Simulation summary

When the initial uptake of tetrakis(ethylmethylamido)hafnium with no inhibitor on natively oxidised molybdenum (modelled by amorphous MoO$_3$ with 4.1 OH per square nanometre) against amorphous SiO$_2$ with 4.1 OH per square nanometre (precursor pressure at the surface 10 Pa) is calculated with transition-state theory on optB88-vdW//r2SCAN+rVV10 (no better than guessing on published processes) (remark: r2SCAN+rVV10 missed its lab check on sticking probabilities; first steps on ideal surfaces, not a film's selectivity; one patch of a glass that a learned potential made; the slab has a lower form; this approach missed its lab check on selectivity; uptake on SiO2 may be too high; uptake on oxidised Mo may be too high), the log10 of the uptake rate on oxidised Mo over that on SiO$_2$ at 150 °C is 0.0, the log10 of the uptake rate on oxidised Mo over that on SiO$_2$ at 250 °C is 0.0 and the log10 of the uptake rate on oxidised Mo over that on SiO$_2$ at 350 °C is 0.0.